Calculated properties

1. Ru4GeSi3 (#146): PET-OMat-S (machine-learned potential) (remark: without LO-TO splitting) highest phonon wavenumber at q = 0 (without LO–TO splitting) 420 cm-1